When a surface Si atom (bonded to 3 O, and to C of the adsorbate; 1.4 Å below the adsorbate-free surface's top heavy atom) beside reacted CF2 (turned into CHF2O (with OH from the slab, on Si)) on α-cristobalite SiO2(101) surface with 4.9 single silanol groups per nm² (coverage 0.61 × 10¹⁴ cm⁻²) is calculated with HSE06 ΔSCF on r2SCAN+rVV10 geometries (remark: its lab check passed, but had no case like this; other products may be lower), the core-level Si 2p3/2 binding energy (from the vacuum level of the adsorbate-free surface, calibrated to one measured line) is 108.40 eV and the core-level Si 2p3/2 binding-energy shift (relative to the substrate's own line) is -0.29 eV.
We ran r2SCAN+rVV10 on the SnS-type SnTe monolayer (armchair lattice constant changed by +2%, zigzag unchanged, internal coordinates relaxed from a polar input structure) (remark: not checked against measurements) and found that its 2D stress along the armchair axis (positive if tensile) is 0.38 N/m and its 2D stress along the zigzag axis (positive if tensile) is 0.33 N/m.
When a freestanding 0.44-nm-thick (11-20)-oriented thin film of TaN (tantalum nitride) [P-6m2] (conduction along [1-100] at 300 K, 3 atomic planes thick) is calculated with r²SCAN (remark: not checked against measurements; magnetic here, unlike the bulk, perhaps spuriously), the ballistic conductance per width is 2.77 G₀/nm, the ballistic conductance per cross-sectional area is 0.487 ×10¹⁵ S/m², the ratio to the bulk's ballistic conductance per area is 13.6, the ratio to the bulk's conductivity (at the same constant relaxation time) is 14.6 and the share of the ballistic conductance in the majority spin channel is 35 %.
We ran r2SCAN+rVV10 on rescaled r2SCAN geometries on F trapped at a vacancy of Ti in Ti2N [P42/mnm] (F next to 5 Ti and 2 N, including the vacancy's formation, F taken from HF with release of H2, removed Ti referred to the pure element) (remark: not checked against measurements) and found that its solution energy (without zero-point energy) is 2.51 eV and its solution energy (with zero-point energy from r2SCAN) is 2.45 eV.
When the Langmuir–Hinshelwood step acac(a) + N2H4(a) → Hacac(a) + NH2NH(a) over Rh(211) (Hacac: acetylacetone (enol), acac: acetylacetonate) is calculated with optB88-vdW//rev-vdW-DF2 (remark: the same calculation in rev-vdW-DF2 missed its lab check; a lower minimum lies just before the saddle), the activation barrier from the separately adsorbed reactants is 0.44 eV.
We ran optB88-vdW on rev-vdW-DF2 geometries on an ordered monolayer of the phosphonic acid C12H11O3P (R-PO(OH)2 → RPO3H* + ½ H2, R = biphenyl-4-yl) on pristine (111) facet of Cu (Γ = 5.21 molecules nm⁻², 2/cell) (remark: not checked against measurements; noisy by about 0.05 eV) and found that its work function of the uncoated surface is 5.08 eV.
When an O atom (in C5MoO5; bonded to C, and to Mo of the surface; O-C 1.18 Å, O-surface Mo 2.46 Å) of reacted Mo(CO)6 (split into C5MoO5 (on Mo and O) and CO (on Mo)) on Mo(110), with half a layer of O in threefold hollows (2×1) (coverage 0.89 per nm²) is calculated with r2SCAN on r2SCAN+rVV10 geometries (remark: other products may be lower), the Bader charge of O (ground state) is -1.16 e, the Bader charge of O (with the core hole, counting its charge) is -0.76 e and the adsorbate's gain of Bader electrons with the core hole (which overstates the charge transfer) is 0.83.
We ran a collision-limit estimate on r2SCAN-D4//PBE0-D3(BJ) on the gas-phase reaction MoOCl3 → MoOCl2 + Cl (remark: not checked against measurements) and found that its log10 of an upper bound on the high-pressure rate constant in s⁻¹ (200 °C) is -21.9, its log10 of an upper bound on the high-pressure rate constant in s⁻¹ (300 °C) is -15.2 and its log10 of an upper bound on the high-pressure rate constant in s⁻¹ (400 °C) is -10.4.
We ran r2SCAN+rVV10 on Mo on S's site in free-standing monolayer MoSSe (Janus 2H) (remark: not checked against measurements) and found that its formation energy when neutral (from bcc Mo and α-S) is 5.44 eV.
When a Zn atom (neighbours O at 1.90, 1.97 and 2.10 Å; H at 1.62 Å; nearest metal Zn at 2.83 Å; 1.62 Å from the defect) at an O vacancy holding two H (charge 0; as two H on metals; the missing O was bonded to 3 Zn; nearest metals Zn at 1.6 Å, Zn at 2.1 Å, Zn at 2.3 Å, Zn at 3.1 Å and In at 3.7 Å) in amorphous InGaZnO4 (cooled at 270 K/ps) is calculated with r²SCAN (remark: not checked against measurements; a learned potential made the glass; with the core hole its sign may differ), the initial-state Zn 1s binding-energy shift (relative to its element's mean in the defect-free film) is 0.40 eV and the initial-state Zn 1s binding-energy shift (relative to the same atom without the defect) is 0.51 eV.
We ran ωB97M-V/SMD//B3LYP-D4 with no outer waters and a literature proton hydration energy on the aqueous half-reaction [Fe(CN)3(H2O)3] + e⁻ ⇌ [Fe(CN)3(H2O)3]⁻ (ligand, in any protonation state: cyanide) (remark: this method missed its lab check; the method's mean absolute error on like measurements is 0.49 V; a species may have a lower form) and found that its standard reduction potential vs SHE is 0.89 V.
When the band of the torsion of NH3 bonded to Al (mixed with the motion of the slab's own bonds; one mode per cell) on AlN(0001) slab with its topmost Al atoms present as 75% Al–NH2 and 25% Al–NH3 (in-plane cell area of 1.0 nm²) is calculated with rev-vdW-DF2 (remark: not checked against measurements; the slab has an unscreened polarization field), the infrared intensity (per cell, field normal to the surface) is 14 km/mol.
When CsCl-type LaAg [Pm-3m] (r2SCAN structure) is calculated with PBEsol + Boltzmann transport with a constant mean free path (remark: not checked against measurements; the lattice has imaginary phonons at 295 K in one or more functionals), the transverse orbital magnetoresistance Δρ/ρ (averaged over three axes, with field times mean free path at 100 T nm) is 0.45 %, the transverse orbital magnetoresistance Δρ/ρ (averaged over three axes, with field times mean free path at 1000 T nm) is 23 %, the longitudinal orbital magnetoresistance Δρ/ρ (averaged over three axes, with field times mean free path at 100 T nm) is 0.13 % and the longitudinal orbital magnetoresistance Δρ/ρ (averaged over three axes, with field times mean free path at 1000 T nm) is 3.6 %.
When the gas-phase reaction e + CI4 → CI3 + I⁺ + 2e is calculated with CCSD(T)//ωB97X-D3(BJ), the thermochemical threshold energy at 0 K is 11.80 eV.
When F in place of one Si atom 5.1 Å below the Si-terminated C49-TiSi2(021) surface (axes a < c < b) is calculated with RPBE on rescaled rev-vdW-DF2 geometries (remark: the same calculation in rev-vdW-DF2 missed its lab check on pure metals; the real surface would probably be partly covered by its own adatoms), the substitution energy (F taken from gaseous HF minus ½ H2, Si returned to solid Si) is 2.42 eV.
We ran r2SCAN ΔSCF on r2SCAN+rVV10 geometries on a C atom (bonded to 2 C and N) of intact adsorbed aniline on clean RuAl(110) (coverage 1.00 × 10¹⁴ cm⁻²) (remark: its lab check passed, but had no case like this) and found that its core-level C 1s binding energy (from the Fermi level, calibrated to one measured line) is 285.33 eV.